Simulation summary

LiMnF3 (R-3), -1.5% equibiaxial strain in (11-20) by B3LYP => theoretical E_g (direct) 5.764 eV, largest single-site spin moment (m_max) 4.593 μB
chalcopyrite CuAlSe2 (I-42d), +1.5% biaxial strain in the (001) plane by PBEsol (remark: doubtful) => average electronic part of the relative permittivity 8.350, static refractive index n(0) averaged over directions 2.890; vs expt.: unstrained CuAlSe2 (I-42d): electronic permittivity = 6.3 (298 K, from refractive index squared); unstrained CuAlSe2 (chalcopyrite, I-42d): refractive index = 2.6
TiTaW2 (Cmm2) by PBE => N(E) within ~0.2 eV of E_F 1.179 states/eV per atom, mean magnitude of the group velocity on the Fermi surface 3.446 10⁵ m/s
HfVPtTe6 (P3m1), +1.5% biaxial strain in the (0001) plane, other dimensions held by PBE+D3(BJ) => N(E) within ~0.2 eV of E_F 0.517 states/eV per atom, spin polarization around the Fermi energy 52.97 %, largest single-site spin moment (m_max) 1.703 μB, strain energy 4.512 meV per atom, mean biaxial stress (tension positive) 1.815 GPa
CuZnO2 (P3m1) by PBE => bulk modulus B 128 GPa
InGaAsSb (Pm) by PBEsol => distance from arsenic to the closest atom in its first coordination shell 2.452 Å, maximum distance from As to its first-shell neighbors 2.648 Å
InSnTe2 (P4/mmm) by r²SCAN => N(E) within ~0.2 eV of E_F 0.392 states/eV per atom, mean magnitude of the group velocity on the Fermi surface 6.333 10⁵ m/s
ordered HgSe0.5Te0.5 (P3m1) by LDA (remark: without LO-TO splitting) => highest phonon wavenumber at q = 0 (without LO–TO splitting) 170 1/cm
Mg5ZnO6 (C2/m), under uniaxial strain of -1.2% in the [100] direction by CHGNet 0.3.0 (machine-learned potential) => V/N 9.7 Å3/atom
InGa2P3 (P63mc) by HSE06 => theoretical energy band gap 1.68 eV
ordered W0.5Mo0.5O3 (I4/mmm), +0.75% equibiaxial strain in (100) by PBEsol => theoretical E_g (direct) 0.245 eV
NbTiSi2 (Cmmm) by r²SCAN (remark: doubtful: it includes the strain energy of another functional's geometry) => enthalpy of formation -0.43 eV/atom